Calculated properties

Crystal  Space group  System  Functional  Remark  Result
initially bare NbN(100), after replacing 10.3 N per nm² by 3 F each  -  0.78 nm² cell  r2SCAN+rVV10  a rebuilt layer, which a real surface needn't reach; the slab may be too thin  φ 6.23 eV; work function change upon surface modification 3.05 eV
aqueous cleavage of the Si-C bond of Si(OH)2-CH2 in the ring Si(OH)2CH2(SiH2CH2)2 (a cluster model of SiC or SiCO) by HF  -  3 further explicit waters, etchant at 1 mol/L, associative path  r2SCAN-D4/SMD//B3LYP-D4  this method missed its lab check  ΔG_RC relative to isolated reactants (T = 25 °C) 16.2 kJ/mol; free energy of TS1 with respect to the isolated reactants at 25 °C (Si–F formation with 2 H transfers) 82.8 kJ/mol; free energy of the adduct intermediate relative to the isolated reactants at 25 °C 71.0 kJ/mol; relative Gibbs energy of TS2 at 25 °C (Si-C cleavage and 2 H transfers, separated reactants = 0) 156.9 kJ/mol; ΔG_PC relative to isolated reactants (T = 25 °C) -84.2 kJ/mol
atomic H adsorbed on Ru(0001) precovered with 12.6 Si per nm²  -  1.59 nm² cell  r2SCAN+rVV10//rev-vdW-DF2  the same calculation in rev-vdW-DF2 missed its lab check on clean surfaces; an adsorbed state may be short-lived; the layer has a lower arrangement that the search missed; the search may have missed a lower arrangement of the layer; the clean surface's cell may differ in width  ΔΔE_ads vs. clean surface (positive = weaker binding) 0.00 eV
molybdenum nitride MoN  #62  interstitial C diffusion, at rest C takes a site of N and pushes that atom out  r2SCAN+rVV10 on rescaled r2SCAN geometries  not checked against measurements; a lower path may have been missed; reaching this path from the most stable site may cost more  migration energy for three-dimensional diffusion excluding zero-point energy 3.72 eV; migration energy E_m for three-dimensional diffusion including r2SCAN ZPE 3.70 eV
amorphous In-Ga-Zn oxide (In:Ga:Zn = 3:2:1)  -  O atom (bonded to 2 In and 1 Ga; 2.65 Å from the defect) at interstitial H (charge -1; as H on metal; nearest metals Ga at 1.7 Å, In at 2.1 Å, In at 2.1 Å, In at 2.9 Å and Ga at 3.2 Å)  LAK on r2SCAN geometries  such values missed their lab check; a learned potential made the glass; usually not the lowest form at this charge  ¹⁷O quadrupolar coupling constant C_Q 5.71 MHz
amorphous oxide of Ga and Zn in the atomic ratio 1:1  -  O atom (bonded to 2 Ga; to 2 Ga and 1 Zn without the defect; 3.23 Å from the defect) at an O vacancy (charge +2; the missing O was bonded to 2 Ga and 1 Zn; nearest metals Zn at 2.0 Å, Ga at 2.2 Å, Ga at 2.9 Å, Zn at 3.3 Å and Ga at 3.5 Å)  HSE06 on r2SCAN geometries  such values missed their lab check; a learned potential made the glass; the sign means little, as η is near 1  ¹⁷O quadrupolar coupling constant C_Q 4.37 MHz
gas-phase silylation Rh(Me-amd)(CO)2 + Si2H6 → Rh(SiH3)(CO)2 + SiH3N(C(CH3)(NCH3))(CH3)  -  Me-amd: N,N'-dimethylacetamidinate  ωB97M-V//ωB97X-D3(BJ)  -  ratio of the Eckart tunneling-corrected to the uncorrected rate constant for the highest TS at 100 °C 1; ratio of the Eckart tunneling-corrected to the uncorrected rate constant for the highest TS at 200 °C 1; ratio of the Eckart tunneling-corrected to the uncorrected rate constant for the highest TS at 300 °C 1; ratio of the Eckart tunneling-corrected to the uncorrected rate constant for the highest TS at 400 °C 1
4H-SiC  #186  defect pair of Ti on the Si site and As on the Si site (Ti_Si–As_Si), 4H polytype, charge 0, spin 1/2, on the hexagonal site of Si and the quasi-cubic site of Si, about Cs symmetry, nucleus: Si with 4 C at 1.83 to 1.90 Å, 3.11 Å from the atom with the most spin, mean of 2 alike  r2SCAN on HSE06 geometries  -  atomic spin population (Voronoi partitioning) 0.008 electrons
rutile TiO₂  -  Pd on the Ti site (Pd_Ti), net spin 0 μB at charge 0 and 1 μB at charge -1  HSE06 + one-dimensional multiphonon theory  depends on the cell's size; the host also self-traps holes; other routes probably dominate; such values missed their lab check badly, and real capture can be far faster  σ_p (direct multiphonon, 300 K, q = -1) 1.2e-20 cm²; σ_p (direct multiphonon, 150 K, q = -1) 9.9e-21 cm²; σ_p (direct multiphonon, 450 K, q = -1) 1.9e-20 cm²; nonradiative hole capture coefficient at room temperature, direct multiphonon emission, for a centre initially in charge state -1 8.9e-14 cm³/s; apparent activation energy E_σ for hole capture at charge -1, from the cross-section near 300 K 0.02 eV
P-4m2 InAlP₂ doped with 6.8×10^20 cm^-3 Ge on P sites (3.12% substitution)  -  ordered alloy, periodic array of neutral dopants, at the undoped r2SCAN lattice, no spin-orbit coupling  LAK on r2SCAN geometries  not checked against measurements  total magnetic moment per dopant 1 μB; magnetic moment of the germanium atom 0.21 μB; mag. moment on the atoms bonded to Ge 0.14 μB
indium arsenide InAs  #216  under a constant hydrostatic tension of 2 GPa, in tension along [111], other stresses relaxed, stress and strain counted from the hydrostatic state  r²SCAN  -  H(ε = 1%) − H(ε = 0) in tension 0.8 meV/atom; H(ε = 2.5%) − H(ε = 0) in tension 5.0 meV/atom; H(ε = 5%) − H(ε = 0) in tension 19.2 meV/atom; H(ε = 7.5%) − H(ε = 0) in tension 41.8 meV/atom; H(ε = 10%) − H(ε = 0) in tension 71.0 meV/atom; H(ε = 12.5%) − H(ε = 0) in tension 104.9 meV/atom
wurtzite AlN  -  Li on the Al site (Li_Al), charge +1, spin 3/2, about C3v symmetry, nucleus: Al with 4 N at 1.87 to 1.90 Å, 1.9 Å from the atom with the most spin, mean of 6 alike  HSE06  the isotropic part lacks core polarization  isotropic component of the aluminum-27 hyperfine interaction -8.89 MHz; b(²⁷Al) = (A_∥ − A_iso)/2 0.39 MHz
α-cristobalite SiO₂(101) slab with single (Q3) silanols at a coverage of 4.9 nm⁻²  -  C atom (in CH5O3Si; bonded to 3 H and Si) of the adsorbed product of the step O-SiH2Me* + O3 → O-SiHMe(OOOH)* (earlier: SiH3Me binds at O-H and loses H as H2), coverage 0.61 per nm²  HSE06 ΔSCF on r2SCAN+rVV10 geometries  its lab check passed, but had no case like this; the product may have lower forms  E_B(C 1s) (adsorbate-free surface E_vac = 0, calibrated to one experimental line) 289.93 eV
gaseous VCl3(OSiMe3)  -  name: trichloro(trimethylsiloxo)vanadium  ωB97M-V//ωB97X-D3(BJ)  not checked against measurements; far from the other functionals  vertical ionization potential 9.02 eV; vertical detachment energy of the anion 4.23 eV
β-Si₃N₄(0001) with 6.0 Si-H per nm² alongside 6.0 NH per nm²  -  one impact of a neutral 25 eV Ar atom, incident along the normal, aimed at a point 0.1 Å from the highest Si atom, on a line that passes 0.90 Å from H 1.0 Å above the top and 0.10 Å from Si 0.1 Å below the top, slab at 0 K, at the moment of the greatest force on the projectile  r2SCAN+rVV10 on r2SCAN geometries  not checked against measurements; one trajectory, not a mean  potential energy change ΔE_pot from the resting slab and far-off projectile 14.47 eV
rock-salt MgO  -  defect pair of Sc on the Mg site and Sc on the Mg site (Sc_Mg–Sc_Mg), charge 0, spin 1, about D2h symmetry, nucleus: Sc with 6 O at 2.17 to 2.25 Å, part of the defect and with the most spin, mean of 2 alike  DD-PBE0 on HSE06 geometries  -  atomic spin population (Voronoi partitioning) 0.749 electrons